| crystal | space group | functional | remark | highest-frequency Γ mode without LO–TO splitting [cm⁻¹] |
|---|---|---|---|---|
| B3 O5 Rb1 | P2_12_12_1, no. 19 | r²SCAN | without LO-TO splitting | 1497 |
| Ge1 S2 Sc3 | Immm, no. 71 | r²SCAN | without LO-TO splitting | 293 |
| Ba1 Pt2 S4 | P2_1/m, no. 11 | r²SCAN | without LO-TO splitting | 469 |
| N5 Nb4 | I4/m, no. 87 | r²SCAN | without LO-TO splitting | 650 |
| Cu1 Dy1 S2 | Pnma, no. 62 | r²SCAN | without LO-TO splitting | 368 |
| Ir1 Mn1 Sn1 Ti1 | F-43m, no. 216 | r²SCAN | without LO-TO splitting | 223 |
| Na2 O7 Te1 U1 | Ama2, no. 40 | r²SCAN | without LO-TO splitting | 805 |
| As2 Sc3 | Pnma, no. 62 | r²SCAN | without LO-TO splitting | 285 |